Calculated properties

crystal  symmetry  case  method  energy of formation [eV]
Ti2Co3Al3  P4mm  neutral Al vacancy (12-fold site), 32-atom cell, from the pure elements  DFT-PBEsol  2.2